Computed values

crystal  space group  case  theory  remark  result
Ag2ZnAsS4  I-4  Se substituting for As, 1 in 4  r²SCAN-L  doubtful: the cells may differ in a second way, such as a distortion that only some of them made, so their differences needn't come from the stated change  electronic density of states near the Fermi level (within about 0.4 eV) 0.190 states/eV per atom
ScCuSe2  P2/m, no. 10  point defect Sb_Se (next to 2 Cu and 3 Sc), 1/16 substitution  HSE  doubtful: it includes the strain energy of another functional's geometry  energy of substitution 2.98 eV
ZrPd5Ag2  I4/mmm, no. 139  neutral point defect H_i, relative to the pure elements, supercell of 32 atoms  GGA-PBEsol  -  defect formation energy -0.13 eV
Hf2TiNi  P4/mmm, no. 123  -  GGA-PBEsol  -  electronic density of states near the Fermi level (within about 0.4 eV) 1.058 states/eV per atom